Computed values

Within DFT (PBEsol), the band of the bend of GeH bonded to three Ge (8 modes per cell) at the reacting site after the step Ge-H* + Hf(NEtMe)4 → Ge-Hf(NEtMe)3* + HNEtMe on H-passivated Ge(100)-2×1 surface made up of H–Ge–Ge–H dimers (1.3 nm² cell) (remark: the product may have lower forms) is found to have a harmonic vibrational frequency (intensity-weighted average) of 529 cm-1. A pair made of a boron-for-silicon substitution and a carbon-for-silicon substitution in alpha-quartz SiO2 (charge 0, C1 symmetry, local vibrational mode: the highest of 6, mainly a stretch of O-C) was studied in PBEsol at r2SCAN's lattice (remark: its lab check passed, but had no case like this), where its harmonic wavenumber equals 1701 cm-1.